Computed values

## SbHI + H channel of gas-phase SbH$_2$I dissociation
B2GP-PLYP-D3(BJ)//ωB97X-D3(BJ) results
remark: not checked against measurements
dissociation energy at 0 K: 2.57 eV

## gas-phase dissociation SiMeBr → SiMe + Br
r²SCAN-D4//ωB97X-D3(BJ) results
remark: not checked against measurements
dissociation energy at 0 K: 3.86 eV

## the gas-phase dissociation InMe3(PH3) → InMe3 + PH3
CCSD(T)//ωB97X-D3(BJ) results
remark: not checked against measurements
dissociation energy at 0 K: 0.30 eV

## gas-phase dissociation Mo(iPrCp)H2 → Mo(iPrCp)H + H
r²SCAN-D4//ωB97X-D3(BJ) results
remark: not checked against measurements; a ground state's spin is unsure
dissociation energy at 0 K: 2.83 eV

## gas-phase dissociation SiH2Ph → SiHPh + H
CCSD(T)//ωB97X-D3(BJ) results
remark: not checked against measurements
dissociation energy at 0 K: 2.76 eV

## the gas-phase dissociation HfPhCl3 → HfPhCl2 + Cl
PBE0-D3(BJ)//ωB97X-D3(BJ) results
remark: not checked against measurements
dissociation energy at 0 K: 5.34 eV

## TaO$_2$ + Br channel of gas-phase TaO$_2$Br dissociation
CCSD(T)//ωB97X-D3(BJ) results
remark: not checked against measurements
dissociation energy at 0 K: 3.91 eV

## SiFCl$_2$ + I channel of gas-phase SiFCl$_2$I dissociation
B2GP-PLYP-D3(BJ)//ωB97X-D3(BJ) results
remark: not checked against measurements
dissociation energy at 0 K: 3.17 eV

## gas-phase dissociation TeCl(NEtMe) → TeCl + NEtMe
B2GP-PLYP-D3(BJ)//ωB97X-D3(BJ) results
remark: not checked against measurements
dissociation energy at 0 K: 2.00 eV

## the gas-phase dissociation SiH2(OMe)2 → SiH2(OMe) + OCH3
ωB97M-V//ωB97X-D3(BJ) results
remark: not checked against measurements
dissociation energy at 0 K: 5.02 eV

## the gas-phase dissociation c-C4H6F2 → C4H6F (SMILES F[C]1CCC1) + F, parent molecule: 1,1-difluorocyclobutane
B2GP-PLYP-D3(BJ)//ωB97X-D3(BJ) results
remark: not checked against measurements
dissociation energy at 0 K: 5.14 eV

## the gas-phase dissociation ZnMeF → ZnMe + F
PBE0-D3(BJ)//ωB97X-D3(BJ) results
remark: not checked against measurements
dissociation energy at 0 K: 5.36 eV

## the gas-phase dissociation As(SH)3 → As(SH)2 + SH
PBE0-D3(BJ)//ωB97X-D3(BJ) results
remark: not checked against measurements
dissociation energy at 0 K: 2.45 eV

## SiI$_2$ + Cl channel of gas-phase SiClI$_2$ dissociation
CCSD(T)//ωB97X-D3(BJ) results
remark: not checked against measurements
dissociation energy at 0 K: 2.88 eV

## gas-phase dissociation ZnMe(SiMe3) → ZnMe + SiMe3
r²SCAN-D4//ωB97X-D3(BJ) results
remark: not checked against measurements
dissociation energy at 0 K: 2.72 eV

## dissociation of gaseous Al(SiH$_3$) into Al and SiH$_3$
CCSD(T)//ωB97X-D3(BJ) results
remark: not checked against measurements
dissociation energy at 0 K: 2.42 eV

## gas-phase dissociation ZnMe(OSiH3) → ZnMe + SiH3O
CCSD(T)//ωB97X-D3(BJ) results
remark: not checked against measurements
dissociation energy at 0 K: 4.90 eV

## gas-phase dissociation SiMeEt → SiMe + C2H5
CCSD(T)//ωB97X-D3(BJ) results
remark: not checked against measurements
dissociation energy at 0 K: 2.99 eV

## TeOBr + Br channel of gas-phase TeOBr$_2$ dissociation
CCSD(T)//ωB97X-D3(BJ) results
remark: not checked against measurements
dissociation energy at 0 K: 2.07 eV

## gas-phase dissociation SnMe3I → SnMe2I + CH3
ωB97M-V//ωB97X-D3(BJ) results
remark: not checked against measurements
dissociation energy at 0 K: 2.90 eV

## the gas-phase dissociation SiH3(CH2Ph) → SiH2(CH2Ph) + H
CCSD(T)//ωB97X-D3(BJ) results
remark: not checked against measurements
dissociation energy at 0 K: 3.92 eV

## MoCl$_2$(CO)$_2$(g) dissociating to MoCl$_2$(CO)(g) and CO(g)
PBE0-D3(BJ)//ωB97X-D3(BJ) results
remark: not checked against measurements; a ground state's spin is unsure
dissociation energy at 0 K: 1.92 eV

## AsF$_3$ + F channel of gas-phase AsF$_4$ dissociation
PBE0-D3(BJ)//ωB97X-D3(BJ) results
remark: not checked against measurements
dissociation energy at 0 K: 1.50 eV

## SnH$_2$(NCO) + H channel of gas-phase SnH$_3$(NCO) dissociation
ωB97M-V//ωB97X-D3(BJ) results
remark: not checked against measurements
dissociation energy at 0 K: 3.15 eV

## the gas-phase dissociation CHClBrI → CHClI + Br
B2GP-PLYP-D3(BJ)//ωB97X-D3(BJ) results
remark: not checked against measurements
dissociation energy at 0 K: 2.46 eV

## gas-phase dissociation GaMe(NMe3) → Ga(NMe3) + CH3
ωB97M-V//ωB97X-D3(BJ) results
remark: not checked against measurements
dissociation energy at 0 K: 2.68 eV

## SnH$_2$(NH$_2$)$_2$(g) dissociating to SnH$_2$(NH$_2$)(g) and NH$_2$(g)
CCSD(T)//ωB97X-D3(BJ) results
remark: not checked against measurements
dissociation energy at 0 K: 3.18 eV

## the gas-phase dissociation Ti(SiMe3)Cl3 → Ti(SiMe3)Cl2 + Cl
ωB97M-V//ωB97X-D3(BJ) results
remark: not checked against measurements
dissociation energy at 0 K: 4.39 eV

## the gas-phase dissociation Zr(O)H2 → ZrH2 + O
r²SCAN-D4//ωB97X-D3(BJ) results
remark: not checked against measurements
dissociation energy at 0 K: 7.85 eV

## Rh(OH) + O channel of gas-phase RhO(OH) dissociation
ωB97M-V//ωB97X-D3(BJ) results
remark: not checked against measurements; unsure, as CCSD(T) disagrees
dissociation energy at 0 K: 3.86 eV

## gas-phase dissociation InMe2(iPr) → InMe2 + iPr
B2GP-PLYP-D3(BJ)//ωB97X-D3(BJ) results
remark: not checked against measurements
dissociation energy at 0 K: 2.25 eV

## the gas-phase dissociation GaF2Cl → GaFCl + F
ωB97M-V//ωB97X-D3(BJ) results
remark: not checked against measurements
dissociation energy at 0 K: 5.11 eV